DFT results

HfTa2Rh5 in Pbam by r2SCAN meta-GGA => resistivity times mean free path along worst axis 27.0 ×10⁻¹⁶ Ω m²
Ni5ZnAl6 in Cmmm by r2SCAN meta-GGA => resistivity times mean free path along worst axis 12.2 ×10⁻¹⁶ Ω m²
Y2AgIn2 in Amm2 by r2SCAN meta-GGA => resistivity times mean free path along worst axis 18.4 ×10⁻¹⁶ Ω m²
Zr4RhIr2 in R-3m by r2SCAN meta-GGA => resistivity times mean free path along worst axis 13.3 ×10⁻¹⁶ Ω m²
Pd8Ag2Al in C2/m by r2SCAN meta-GGA => resistivity times mean free path along worst axis 17.3 ×10⁻¹⁶ Ω m²
Au5Al4 in Immm by r2SCAN meta-GGA => resistivity times mean free path along worst axis 22.9 ×10⁻¹⁶ Ω m²
YScSb2 in P4/mmm by r2SCAN+rVV10 => resistivity times mean free path along worst axis 73.9 ×10⁻¹⁶ Ω m²
Y2Ni3IrGa4 in P-4m2 by r2SCAN meta-GGA => resistivity times mean free path along worst axis 20.3 ×10⁻¹⁶ Ω m²
YAm4O9 in Imm2 by r2SCAN meta-GGA => resistivity times mean free path along worst axis 182 ×10⁻¹⁶ Ω m², spin polarisation of current 100 %
Ag2MgGaTe4 in I-4 by r2SCAN+rVV10 => resistivity times mean free path along worst axis 31.6 ×10⁻¹⁶ Ω m²
LaAu4Al in Cmmm by r2SCAN meta-GGA => resistivity times mean free path along worst axis 16.8 ×10⁻¹⁶ Ω m²
ScHfAu2Ga2 in P-6m2 by r2SCAN meta-GGA => resistivity times mean free path along worst axis 21.7 ×10⁻¹⁶ Ω m²
Ti4InPN2 in P-6m2 by r2SCAN meta-GGA => resistivity times mean free path along worst axis 23.8 ×10⁻¹⁶ Ω m²
Nb6VCr in I4/mmm by r2SCAN meta-GGA => resistivity times mean free path along worst axis 12.4 ×10⁻¹⁶ Ω m², spin polarisation of current 9 %
WC-type WN by r2SCAN meta-GGA => resistivity times mean free path along worst axis 5.34 ×10⁻¹⁶ Ω m²
Ca2Pd3Ga4Si in P-4m2 by r2SCAN meta-GGA => resistivity times mean free path along worst axis 41.3 ×10⁻¹⁶ Ω m²